germanium monosulfide, sheet, cell parameters taken from GeSe
functional: PBE0@PBE
conduction band minimum below the vacuum level: 2.96 eV

indium monosulfide, sheet, uniaxial strain εyy = +1.6%, y in-plane and ⊥ shortest lattice vector
functional: PBE
conduction band minimum below the vacuum level: 4.72 eV

PtPdS4, sheet, +3% biaxial strain in its plane
functional: PBEsol
conduction band minimum below the vacuum level: 5.27 eV

S1 Se3 Zr2, sheet
functional: r2SCAN
conduction band minimum below the vacuum level: 5.57 eV

Hf3 S8 Ti1, sheet, strained +1% along both in-plane axes
functional: HSE06+D3(BJ)
conduction band minimum below the vacuum level: 5.29 eV

Cl1 I1 Ni1, sheet, strained +0.5% along both in-plane axes
functional: PBEsol
remark: doubtful
conduction band minimum below the vacuum level: 5.87 eV

CaH2O2, sheet
functional: PBE
conduction band minimum below the vacuum level: 1.22 eV

VSSe, sheet, +0.5% biaxial strain in its plane
functional: PBE
remark: doubtful
conduction band minimum below the vacuum level: 5.76 eV